Calculated properties

| Compound | Theory | Remark | Result |
|---|---|---|---|
| hexagonal Ti2GaC(0001)/cubic ZnGa2O4(111) interface | r2SCAN+rVV10 with HSE06 band edges | this method failed a lab check: a barrier's change between two metals on one substrate | n-type SBH -0.18 eV; p-type SBH 4.60 eV |
| LaZn on AlGaN2(0001) | r2SCAN with HSE06 band edges | this method failed its lab check | n-type SBH 0.58 eV; p-type SBH 3.60 eV |
| monolayer h-BN on HfSiS | r2SCAN+rVV10 with HSE06 band edges | - | n-type SBH 3.56 eV; p-type SBH 2.061 eV |
| R-3m MoB2(10-14) on Fm-3m AgBr(100) | r2SCAN+rVV10 with HSE06 band edges | this method failed a lab check: a barrier's change between two metals on one substrate | n-type SBH 0.71 eV; p-type SBH 1.24 eV |
| Ni3Ge on BAs(110) | r2SCAN with HSE06 band edges | this method failed its lab check | n-type SBH 1.45 eV; p-type SBH 0.31 eV |
| tetragonal MoSi2(110)/orthorhombic AgCuS(001) interface | r2SCAN+rVV10 with HSE06 band edges | this method failed a lab check: a barrier's change between two metals on one substrate | n-type SBH 0.83 eV; p-type SBH 0.30 eV |
| Hf on GaP(001) | r2SCAN with HSE06 band edges | this method failed a lab check: a barrier's change between two contacts on one III–V crystal; this method failed a lab check: a barrier's change between two nitrides or other such compounds on Si or Ge | n-type SBH 1.17 eV; p-type SBH 1.06 eV |
| PdSn4 on AlGaN2(000-1) | r2SCAN with HSE06 band edges | this method failed its lab check | n-type SBH 1.71 eV; p-type SBH 2.47 eV |
| amorphous Si0.8Zr0.2O1.45N0.36 on 4H-SiC | r2SCAN with hybrid band edges | a learned potential made the glass; this method failed a lab check: barrier for electrons | conduction band offset Ec(Si0.8Zr0.2O1.45N0.36) − Ec(4H-SiC) 1.894 eV |
| a-Pr0.8B0.2O1.5/1L-WS2 heterojunction | r2SCAN with hybrid band edges | a learned potential made the glass; this method failed its lab check; 4f levels left out | conduction band offset Ec(Pr0.8B0.2O1.5) − Ec(WS2) 3.317 eV; valence band offset Ev(WS2) − Ev(Pr0.8B0.2O1.5) 0.06 eV |
| a-In0.8Hf0.2O1.6/4H-SiC heterojunction | r2SCAN with hybrid band edges | a learned potential made the glass; this method failed a lab check: barrier for electrons | conduction band offset Ec(In0.8Hf0.2O1.6) − Ec(4H-SiC) -2.116 eV |
| YRh on AlP(001) | r2SCAN with HSE06 band edges | this method failed its lab check | n-type SBH 0.26 eV; p-type SBH 1.99 eV |